Computed values

SrCoRuGe2 (#119) / DFT (LDA) / D(E) averaged from about 0.4 eV below to about 0.4 eV above EF 0.535 states/eV per atom
Sc4Cu2ZnAl (R-3m), (11-20) surface, 7.0 Å film / DFT (r2SCAN) / ⟨dNN⟩ 2.751 Å / film thickness (nucleus to nucleus) 5.228 Å / minimum interatomic distance 2.614 Å
TaNi4Al5 (#123) / PET-OMat-S (machine-learned potential) / minimum optical phonon frequency ω_min at the Γ point (imaginary modes negative) 75.93 cm^-1
NpAs (Fm-3m) / OFR2 / magnetic moment 1.9 Bohr magnetons per atom
Y5PdTe4 (I4/m) / PET-MAD-S 1.6 (machine-learned potential) (remark: without LO-TO splitting) / highest Γ-point phonon frequency 167 cm^-1
AcHO2 (#4), (100) face, thickness t = 4.2 Å / HISS (remark: doubtful: it includes the strain energy of another functional's geometry) / surface energy 0.5 J/m²
CaRuSn (#129), (100) face, thickness t = 11.3 Å / DFT-PBEsol / computed band gap Eg 0.0 eV
WTi3C4 (#139), (100) face, thickness t = 8.6 Å / DFT (r2SCAN) / ⟨dNN⟩ 2.092 Å / film thickness (nucleus to nucleus) 6.555 Å / minimum interatomic distance 1.956 Å
LaNiCuGa (#160), Pt_Ni, 1 out of 8 / DFT (r2SCAN) / D(E) averaged from about 0.4 eV below to about 0.4 eV above EF 0.673 states/eV per atom
Hf7TiC8 (#123), neutral V_Hf (site 4 of 4), supercell size: 32 atoms, reference: pure elements / DFT-PBEsol / energy of formation 9.5 eV
Ca2Pd2Ag (Immm), (100) surface, 8.9 Å film / DFT-PBEsol / D(E) averaged from about 0.2 eV below to about 0.2 eV above EF 0.319 states/eV per atom
Ta14MoW (#65) / DFT (r2SCAN) / average distance from W to its 8 nearest neighbors 2.802 Å
Sc3Hf2N4 (C2/m) / DFT-PBEsol / D(E) averaged from about 0.4 eV below to about 0.4 eV above EF 0.332 states/eV per atom
BaScAu (#129), Zr_Sc, 1 out of 8 / hybrid DFT (HSE06) (remark: doubtful: it includes the strain energy of another functional's geometry) / ΔE_sub 0.5 eV
TiCuAl (#187) / vdW-DF-C09 / D(E) averaged from about 0.2 eV below to about 0.2 eV above EF 0.793 states/eV per atom / average Fermi velocity 2.972 10⁵ m/s
Ir2Si (#62), Sn_Si, 1 out of 8 / OFR2 / D(E) averaged from about 0.4 eV below to about 0.4 eV above EF 0.504 states/eV per atom